calcium magnesium cadmium chloride (CaMgCd2Cl8) (#10), shear strain of +2.25% between the [010] and [100] directions
functional: optB88-vdW
energy difference ΔE with respect to the unstrained lattice: 0.654 meV per atom
shear stress τ: 0.375 GPa

CoPd (P3m1), +1% biaxial strain in the (11-20) plane
functional: MEAM (force field)
energy difference ΔE with respect to the unstrained lattice: 2.729 meV per atom
⟨σ_∥⟩ (tension positive): 3.338 GPa

In7Ga (Cmmm), -0.75% uniaxial strain along [100]
functional: DFT (PBE)
remark: doubtful
energy difference ΔE with respect to the unstrained lattice: 0.178 meV per atom

Co-Pd-Ni compound CoPdNi (#156), +3% equibiaxial strain in (11-20), other strain components zero
functional: EAM (force field)
energy difference ΔE with respect to the unstrained lattice: 24.18 meV per atom
⟨σ_∥⟩ (tension positive): 9.756 GPa